Computed values

At the r²SCAN level, MgOsSi (space group P4/nmm) shows a density of 8.00 g/cm³, an energy above competing phases of 59 meV/atom, a cohesive energy of 5.15 eV/atom and a states at Fermi level of 0.32 per eV per atom.
At the r2SCAN+U level, CrRuBr3Cl3 (space group R3) shows a density of 3.98 g/cm³ and an energy above competing phases of 40 meV/atom.
Experiment gives LuCu5S4 (hexagonal Cu5RTe4 type) a density of 5.6 g/cm³ (X-ray density). According to PBE, LuCu5S4 (space group C2/c) has a density of 6.11 g/cm³, an energy above competing phases of 35 meV/atom and a cohesive energy of 4.00 eV/atom.
According to r2SCAN+U+rVV10, Na3GdMn2O6 (space group P-1) has a density of 4.99 g/cm³ and an energy above competing phases of 67 meV/atom.